Computed values

hexagonal UTa3C2N2 [P-6m2, hexagonal] was studied in r2SCAN, where its average volume per atom equals 11.7 Å^3/atom.
double perovskite Sr2FeIrO6 [C2/m, monoclinic] was studied in r2SCAN, where its average volume per atom equals 12.2 Å^3/atom.